Calculated properties

## lead metaniobate (PbNb2O6) (R3), (0001)-plane biaxial strain: +1.5%
DFT-PBEsol results
remark: doubtful
hole mass (harmonic mean over directions): 2.255 m_e

## WMo3S3Se5 (P3m1), strained +1.5% in shear between [0001] and [1-100]
PBE+D3(BJ) results
remark: doubtful: the gap is so narrow that the bands may be inverted
hole mass (harmonic mean over directions): 1.143 m_e